According to r2SCAN, rock-salt InN [Fm-3m] has a bulk modulus of 188 GPa. Experiment gives InN (Fm-3m) a bulk modulus of 163 GPa (rock-salt, high-pressure phase, zero-pressure value, energy-dispersive XRD).

According to r2SCAN+rVV10, 2H-tungsten disulfide [No. 194] has a bulk modulus of 60 GPa. Measurements on WS2 (P63/mmc) find a bulk modulus of 61 GPa.

At the PET-OMat-S (machine-learned potential) level, L12 Ni3Pd [Pm-3m] shows a bulk modulus of 188 GPa.

At the PBEsol level, R8 silicon shows a bulk modulus of 86 GPa. Measurements on Si (R-3) find a bulk modulus of 108 GPa (Si-XII (r8), pressure derivative fixed at 5, compression).

According to MACE-MPA-0 (machine-learned potential), sodium lithium bismuth oxide (NaLiBi₂O₆) [No. 146] has a bulk modulus of 87 GPa.

According to r2SCAN, ordered Mg₀.₂Hg₀.₈S [No. 119] has a bulk modulus of 59 GPa.

At the PET-OMat-S (machine-learned potential) level, the Ru-Ni-Co compound Ru₂NiCo [No. 166] shows a bulk modulus of 224 GPa.

According to PET-OMat-S (machine-learned potential), ordered RuGe₀.₇₅Si₀.₂₅ [No. 146] has a bulk modulus of 172 GPa.

At the PBE level, stishovite (silica) [No. 136] shows a bulk modulus of 270 GPa. When it is measured, the bulk modulus is 298 GPa (rutile, 300 K).

According to PBE, the Pt-Cd compound PtCd₂ [No. 225] has a bulk modulus of 87 GPa.

According to PET-MAD-S 1.6 (machine-learned potential), potassium silver gold phosphide (K₄AgAuP₂) [No. 8] has a bulk modulus of 25 GPa.

At the SevenNet-0 (machine-learned potential) level, strontium calcium germanide (SrCa₆Ge) [No. 123] shows a bulk modulus of 18 GPa.

At the PET-MAD-S 1.6 (machine-learned potential) level, barium strontium cadmium arsenide (BaSrCdAs₂) [No. 156] shows a bulk modulus of 41 GPa.

According to PBEsol, Cd₆SSe₅ [No. 146] has a bulk modulus of 53 GPa.

According to Stillinger-Weber (force field), Cd₂Zn₂S₃Se [No. 6] has a bulk modulus of 70 GPa.

According to SevenNet-0 (machine-learned potential), ordered Hf₀.₇₅Zr₀.₂₅N [No. 65] has a bulk modulus of 275 GPa.

At the MACE-MPA-0 (machine-learned potential) level, platinum palladium silicide (PtPdSi) [No. 156] shows a bulk modulus of 162 GPa.

According to LDA, ordered SnS₁.₂₅Se₀.₇₅ [No. 156] has a bulk modulus of 39 GPa.

At the PET-OMat-S (machine-learned potential) level, zirconium vanadium nitride (ZrV₃N₄) [No. 65] (remark: not the ground state) shows a bulk modulus of 266 GPa.

At the SevenNet-0 (machine-learned potential) level, Li₂Cu₄BiAsO₈ [No. 99] shows a bulk modulus of 57 GPa.

At the LDA level, NaLiTaNbO6 [R3] shows a bulk modulus of 123 GPa.

At the PBE level, cubic PTO shows a bulk modulus of 172 GPa. In experiments on PbTiO3 (tetragonal perovskite, P4mm), the bulk modulus is 82.4 GPa (powder, 298 K, Birch-Murnaghan fit, K0' fixed at 4, diamond-anvil X-ray diffraction).

At the r2SCAN+D3(BJ) level, CuI₂ (copper(II) iodide) [No. 137] shows a bulk modulus of 20 GPa.

According to PBE, lead hafnium titanium oxide (Pb₂HfTiO₆) [No. 99] (remark: doubtful) has a bulk modulus of 100 GPa.

At the PET-OMat-S (machine-learned potential) level, hafnium vanadium nitride (HfVN₂) [No. 174] shows a bulk modulus of 247 GPa.

According to AM05, HfO2 [P42/nmc] has a bulk modulus of 211 GPa. When HfO2 (PbCl2 type, Pnma) is measured, the bulk modulus is 340 GPa.

At the MACE-MPA-0 (machine-learned potential) level, ordered Sc₀.₅Ga₀.₅N [No. 156] shows a bulk modulus of 105 GPa.

According to SevenNet-l3i5 (machine-learned potential), the Au-Ag-In compound AuAg₃In [No. 160] has a bulk modulus of 77 GPa.

At the PET-OMat-S (machine-learned potential) level, hafnium niobium nitride (HfNbN₂) [No. 123] (on the lattice of HfZrN2) shows a bulk modulus of 223 GPa.

At the PBEsol level, ZrGeSi₂O₈ [No. 12] shows a bulk modulus of 253 GPa.

According to SevenNet-0 (machine-learned potential), Zr4GaAlC2 [P-6m2] has a bulk modulus of 120 GPa.

At the SCAN level, LiF [Fm-3m] shows a bulk modulus of 80 GPa. Experiment gives it a bulk modulus of 67.1 GPa.